Calculated properties

sinoite (Si2ON2), phosphorus substitutional on silicon (P_Si) by DD-RSH-CAM → closest phosphorus–oxygen distance, charge state +1 1.54 Å, off-centre displacement of the P atom at charge +1 0.04 Å, closest phosphorus–oxygen distance, charge state -1 1.58 Å, off-centre displacement of the P atom at charge -1 1.18 Å
monoclinic ZrO2 [P21/c, #14], phosphorus substitutional on oxygen (P_O), 4e site, 3 Zr + 1 O neighbors, mean distance 2.21 Å by r2SCAN → closest phosphorus–oxygen distance, charge state +5 1.58 Å, off-centre displacement of the P atom at charge +5 1.36 Å, closest phosphorus–oxygen distance, charge state +3 1.65 Å, off-centre displacement of the P atom at charge +3 1.34 Å, closest phosphorus–oxygen distance, charge state +1 1.76 Å, off-centre displacement of the P atom at charge +1 1.35 Å
periclase (MgO), phosphorus interstitial defect (P_i) by DD-RSH-CAM (remark: this charge state isn't settled) → closest phosphorus–oxygen distance, charge state +5 1.51 Å, closest phosphorus–oxygen distance, charge state +3 1.59 Å, closest phosphorus–oxygen distance, charge state -1 1.62 Å
zircon-type HfSiO4, phosphorus substitutional on hafnium (P_Hf) by r2SCAN → closest phosphorus–oxygen distance, charge state +1 1.61 Å, off-centre displacement of the P atom at charge +1 0.81 Å, closest phosphorus–oxygen distance, charge state -1 1.73 Å, off-centre displacement of the P atom at charge -1 0.58 Å, closest phosphorus–oxygen distance, charge state -2 1.83 Å, off-centre displacement of the P atom at charge -2 0.35 Å
cubic In2O3, phosphorus substitutional on indium (P_In), 24d site, 6-fold O coordination, mean distance 2.19 Å by DD-RSH-CAM → closest phosphorus–oxygen distance, charge state +2 1.53 Å, off-centre displacement of the P atom at charge +2 0.46 Å
ceria (CeO2), phosphorus substitutional on cerium (P_Ce) by r2SCAN (remark: this charge state isn't settled) → closest phosphorus–oxygen distance, charge state 0 1.57 Å, off-centre displacement of the P atom at charge 0 0.00 Å
wurtzite ZnO [P63mc, #186], phosphorus interstitial defect (P_i) by HSE06 (remark: the guest may have taken a host atom's site) → closest phosphorus–oxygen distance, charge state +5 1.55 Å, closest phosphorus–oxygen distance, charge state +4 1.55 Å
HfZrO4 [P-1], P on Zr's site, an ordered alloy by DD-RSH-CAM → closest phosphorus–oxygen distance, charge state +1 1.52 Å, off-centre displacement of the P atom at charge +1 0.68 Å, closest phosphorus–oxygen distance, charge state -1 1.62 Å, off-centre displacement of the P atom at charge -1 0.62 Å
Pb2ZrTiO6 [R3m], P on Pb's site, on the 3a site with 9 O neighbours at a mean 2.77 Å by HSE06 (remark: this charge state isn't settled) → closest phosphorus–oxygen distance, charge state +3 1.51 Å, off-centre displacement of the P atom at charge +3 1.10 Å, closest phosphorus–oxygen distance, charge state +1 1.64 Å, off-centre displacement of the P atom at charge +1 0.79 Å, closest phosphorus–oxygen distance, charge state 0 1.64 Å, off-centre displacement of the P atom at charge 0 0.77 Å
cubic Y2O3, phosphorus substitutional on oxygen (P_O) by DD-RSH-CAM → closest phosphorus–oxygen distance, charge state +5 1.57 Å, off-centre displacement of the P atom at charge +5 2.36 Å, closest phosphorus–oxygen distance, charge state +1 1.73 Å, off-centre displacement of the P atom at charge +1 1.48 Å, closest phosphorus–yttrium distance, charge state -1 2.50 Å, off-centre displacement of the P atom at charge -1 0.59 Å
tetragonal PbTiO3, phosphorus substitutional on oxygen (P_O), at the 1b Wyckoff position with 1 Ti nearest neighbours, average distance 1.76 Å by DD-RSH-CAM → closest phosphorus–oxygen distance, charge state +7 1.53 Å, off-centre displacement of the P atom at charge +7 2.52 Å, closest phosphorus–titanium distance, charge state -1 2.27 Å, off-centre displacement of the P atom at charge -1 0.11 Å
wurtzite BeO [P63mc], P on O's site by DD-RSH-CAM → closest phosphorus–oxygen distance, charge state +1 1.85 Å, off-centre displacement of the P atom at charge +1 0.30 Å, closest phosphorus–beryllium distance, charge state 0 1.95 Å, off-centre displacement of the P atom at charge 0 0.07 Å, closest phosphorus–beryllium distance, charge state -1 1.92 Å, off-centre displacement of the P atom at charge -1 0.00 Å
A-La2O3, phosphorus substitutional on oxygen (P_O), 2d site, 4 La + 3 O neighbours, mean distance 2.60 Å by DD-RSH-CAM → closest phosphorus–oxygen distance, charge state +5 1.58 Å, off-centre displacement of the P atom at charge +5 0.75 Å, closest phosphorus–lanthanum distance, charge state -1 2.68 Å, off-centre displacement of the P atom at charge -1 0.46 Å
B-Ta2O5, phosphorus substitutional on oxygen (P_O), Wyckoff position 8f, coordinated by 2 Ta at 1.92 Å on average by r2SCAN → closest phosphorus–oxygen distance, charge state +7 1.54 Å, off-centre displacement of the P atom at charge +7 1.86 Å, closest phosphorus–oxygen distance, charge state +5 1.55 Å, off-centre displacement of the P atom at charge +5 1.53 Å, closest phosphorus–oxygen distance, charge state +3 1.61 Å, off-centre displacement of the P atom at charge +3 1.41 Å
t-HfO2, phosphorus interstitial defect (P_i) by DD-RSH-CAM (remark: this charge state isn't settled) → closest phosphorus–oxygen distance, charge state +5 1.64 Å, closest phosphorus–oxygen distance, charge state -1 1.67 Å, closest phosphorus–oxygen distance, charge state -2 1.68 Å
cubic SrTiO3 [Pm-3m, #221], phosphorus interstitial defect (P_i) by r2SCAN → closest phosphorus–oxygen distance, charge state +5 1.51 Å, closest phosphorus–oxygen distance, charge state +3 1.61 Å, closest phosphorus–oxygen distance, charge state -1 1.68 Å
bixbyite Sc2O3, phosphorus substitutional on oxygen (P_O) by r2SCAN → closest phosphorus–oxygen distance, charge state +5 1.59 Å, off-centre displacement of the P atom at charge +5 2.16 Å, closest phosphorus–oxygen distance, charge state +3 1.66 Å, off-centre displacement of the P atom at charge +3 1.80 Å, closest phosphorus–oxygen distance, charge state +1 1.75 Å, off-centre displacement of the P atom at charge +1 0.89 Å
rutile GeO2 [P42/mnm], P on O's site by DD-RSH-CAM → closest phosphorus–oxygen distance, charge state +5 1.61 Å, off-centre displacement of the P atom at charge +5 1.53 Å, closest phosphorus–oxygen distance, charge state +3 1.64 Å, off-centre displacement of the P atom at charge +3 1.28 Å, closest phosphorus–germanium distance, charge state 0 2.13 Å, off-centre displacement of the P atom at charge 0 0.26 Å
tetragonal BaTiO3 [P4mm, #99], phosphorus substitutional on titanium (P_Ti) by DD-RSH-CAM (remark: the perfect host is probably unstable at 0 K) → closest phosphorus–oxygen distance, charge state +1 1.52 Å, off-centre displacement of the P atom at charge +1 0.55 Å, closest phosphorus–oxygen distance, charge state 0 1.52 Å, off-centre displacement of the P atom at charge 0 0.66 Å
alpha-quartz SiO2 [P3221], P on Si's site by HSE06 → closest phosphorus–oxygen distance, charge state +1 1.52 Å, off-centre displacement of the P atom at charge +1 0.05 Å, closest phosphorus–oxygen distance, charge state -1 1.59 Å, off-centre displacement of the P atom at charge -1 0.23 Å
cuprite (Cu2O), phosphorus substitutional on copper (P_Cu) by r2SCAN → closest phosphorus–oxygen distance, charge state -2 1.59 Å, off-centre displacement of the P atom at charge -2 1.04 Å
ferroelectric LiTaO3 [R3c, #161], phosphorus substitutional on oxygen (P_O) by HSE06 → closest phosphorus–oxygen distance, charge state +7 1.53 Å, off-centre displacement of the P atom at charge +7 2.08 Å, closest phosphorus–oxygen distance, charge state +5 1.52 Å, off-centre displacement of the P atom at charge +5 1.41 Å, closest phosphorus–oxygen distance, charge state +3 1.62 Å, off-centre displacement of the P atom at charge +3 1.37 Å